BaLaAgS3 (Cmcm), Se substituting for S (5-fold site), 1 in 18 | hybrid DFT (HSE06) | theoretical maximum gap around the Fermi energy 2.654 eV | theoretical E_LUMO − E_HOMO 2.654 eV
Sc3InN4 (scandium indium nitride) (No. 65) | hybrid DFT (HSE06) | theoretical maximum gap around the Fermi energy 1.788 eV | theoretical E_LUMO − E_HOMO 1.788 eV
Ga7P3As3Sb (No. 8), P_As⁰ (site 2 of 3), 42-site supercell | N12-SX | theoretical maximum gap around the Fermi energy 0.681 eV | theoretical E_LUMO − E_HOMO 0.681 eV
In2Al2P3As (No. 42), Ge_As, 1-in-4 replacement | hybrid DFT (HSE06) | theoretical maximum gap around the Fermi energy 1.533 eV | theoretical E_LUMO − E_HOMO 0.000 eV
scheelite calcium tungstate | PBEsol+SOC | theoretical maximum gap around the Fermi energy 4.064 eV | theoretical E_LUMO − E_HOMO 4.064 eV
NaHf2VF11 (C2/m), neutral F vacancy (site 5 of 5), 30-atom cell | r2SCAN0 | theoretical maximum gap around the Fermi energy 5.178 eV | theoretical E_LUMO − E_HOMO 3.344 eV | total spin magnetic moment of the cell 7 Bohr magnetons | largest single-site spin moment (m_max) 2.840 Bohr magnetons
MgTa2N4 (magnesium tantalum nitride) (No. 63), O_N (next to 2 Mg and 2 Ta), 1-in-24 replacement | r2SCAN+D3(BJ)-ATM | theoretical maximum gap around the Fermi energy 0.586 eV | theoretical E_LUMO − E_HOMO 0.000 eV
K3VO8 (potassium vanadium oxide) (No. 121) | DFT (r2SCAN) | theoretical maximum gap around the Fermi energy 1.821 eV | theoretical E_LUMO − E_HOMO 1.464 eV